RuPdSbTe3 (#4)
functional: r²SCAN+rVV10
density: 8.62 g/cm³
energy above competing phases: 38 meV/atom
cohesive energy: 3.94 eV/atom
states at Fermi level: 0.53 per eV per atom

AlMg2Ge2P5 (#4)
functional: r2SCAN
computed band gap: 1.67 eV